Calculated properties

Q: What does r²SCAN give for a Ga atom (bonded to 4 O; to 5 O without the defect; 2.14 Å from the defect) at an O vacancy with two H 3.9 and 4.1 Å away (charge 0; as two H on metals; the missing O was bonded to 3 Ga; the metals nearest to the vacant site are Ga at 2.1 Å, Ga at 2.1 Å, Ga at 2.8 Å, Ga at 2.9 Å and Ga at 2.9 Å) in amorphous In-Ga oxide (In:Ga = 1:5) (remark: such values missed their lab check; a learned potential made the glass; includes a lasting rearrangement of the glass)?
A: The gallium-71 quadrupolar coupling C_Q is -20.3 MHz and the EFG tensor asymmetry is 0.53.